Simulation summary

Cd(CH4N2S)2(SCN)2·2H2O [P-1], F on O's site | HSE | (+1/-1) charge transition level above the VBM 2.53 eV | (+1/-1) charge transition level below the CBM 2.20 eV
GeTe [Pnma, No. 62], neutral V(Te), at the Te-rich extreme | r2SCAN+rVV10 | energy of formation with atoms fixed at their unrelaxed positions 2.70 eV | change in total magnetic moment 0.0 μB